formula	space group	case	theory	remark	result
Mg2CdZn2Se5	R3m	+1% biaxial strain in the (0001) plane	DFT-PBEsol	doubtful	mean electronic relative permittivity 6.398; long-wavelength refractive index (mean over directions) 2.530
AlAgSO5	C2/c	-	r2SCAN+D3(BJ)-ATM	-	mean electronic relative permittivity 3.149; long-wavelength refractive index (mean over directions) 1.775
MoWBa2O8	I-4	-	DFT-PBEsol	-	mean electronic relative permittivity 3.607; long-wavelength refractive index (mean over directions) 1.899; birefringence (extraordinary less ordinary index) -0.001
InCuZnMgS4	I-4	-	r2SCAN+D3(BJ)-ATM	-	mean electronic relative permittivity 5.942; long-wavelength refractive index (mean over directions) 2.438
Sn2BaTl2Te4	C2/m	under uniaxial strain of +3% in the [010] direction, other dimensions fixed	DFT (r2SCAN)	doubtful	mean electronic relative permittivity 11.71; long-wavelength refractive index (mean over directions) 3.422
RhLiAgNaH6	P3m1	-	r2SCAN+D3(BJ)-ATM	-	mean electronic relative permittivity 3.814; long-wavelength refractive index (mean over directions) 1.953; birefringence (extraordinary less ordinary index) -0.291
TiSi2C3	Pmm2	-	DFT-PBEsol	doubtful	mean electronic relative permittivity 11.05; mean lattice thermal conductivity at 300 K 81.36 W/(m K); mean lattice thermal conductivity at 300 K with a single isotope of each element 88.94 W/(m K); long-wavelength refractive index (mean over directions) 3.325
InLaTe2	R3m	+2% strain applied along the [11-20] axis	DFT-PBEsol	doubtful	mean electronic relative permittivity 12.18; long-wavelength refractive index (mean over directions) 3.490